Within r2SCAN, RbH2PO3Se in Cm is found to have a mean electron effective mass of 0.44 m_e.